First-principles data

## YZr₂Zn (space group P4mm)
DFT-PBEsol results
Debye temperature derived from elastic moduli: 276.1 K

## Mn₂Pd₃Ag₆ (space group C2/m)
PET-OMat-S (machine-learned potential) results
Debye temperature derived from elastic moduli: 259.4 K

## In₅PAsSb₃ (space group Imm2)
DFT-PBEsol results
Debye temperature derived from elastic moduli: 213.7 K

## LaYNi₂Ge₄ (space group Amm2)
DFT-PBEsol results
Debye temperature derived from elastic moduli: 341.9 K

## ScZrRuAg (space group P4mm)
DFT-PBEsol results
Debye temperature derived from elastic moduli: 284.9 K

## Li₂Al₂SeTe₃ (space group C2)
DFT-PBEsol results
Debye temperature derived from elastic moduli: 201.5 K

## In3BNP3 (space group Cm)
MACE-MPA-0 (machine-learned potential) results
Debye temperature derived from elastic moduli: 261.5 K

## HfTi₄N₅ (space group Immm)
DFT-PBEsol results
Debye temperature derived from elastic moduli: 776.2 K

## AgZnPS₄ (space group I4̄)
DFT-PBEsol results
Debye temperature derived from elastic moduli: 262.6 K

## ScAlN₂ (space group P4̄m2)
PET-OMat-S (machine-learned potential) results
Debye temperature derived from elastic moduli: 624.4 K

## SnSi₄Ge₄C (space group Cm)
DFT-r2SCAN results
Debye temperature derived from elastic moduli: 450.3 K

## KAgF5 (space group C2/m)
DFT-PBEsol results
Debye temperature derived from elastic moduli: 241.0 K

## Al₇RhNi₆Ag₂ (space group I4̄2m)
MACE-MPA-0 (machine-learned potential) results
Debye temperature derived from elastic moduli: 365.2 K

## CuAg₃Hf₂P₄ (space group Cm)
PET-OMat-S (machine-learned potential) results
Debye temperature derived from elastic moduli: 285.7 K

## Li2AgAsS4 (space group I-42m)
DFT-PBEsol results
Debye temperature derived from elastic moduli: 249.6 K

## Ni₁₀InSn₅ (space group Immm)
PET-OMat-S (machine-learned potential) results
Debye temperature derived from elastic moduli: 258.0 K

## La₃Pt₂Si₄ (space group C2/m)
DFT-PBEsol results
Debye temperature derived from elastic moduli: 300.7 K

## La₄CoCl₅ (space group C2/m)
DFT-PBEsol results
Debye temperature derived from elastic moduli: 154.1 K

## BaZrP₂ (space group C2/m)
DFT-r2SCAN results
Debye temperature derived from elastic moduli: 352.6 K

## La₃NiCu₃ (space group C2/m)
DFT-PBEsol results
Debye temperature derived from elastic moduli: 188.9 K

## BaHfS3 (space group Cmcm)
DFT-PBEsol results
Debye temperature derived from elastic moduli: 238.6 K

## Hf2NiGe2 (space group C2/m)
DFT-PBEsol results
Debye temperature derived from elastic moduli: 351.4 K

## KGeF₃ (space group P2₁/m)
DFT-PBEsol results
Debye temperature derived from elastic moduli: 202.8 K

## CsRbSr₂Cl₆ (space group Cmmm)
PBEsol+D3(BJ) results
Debye temperature derived from elastic moduli: 187.2 K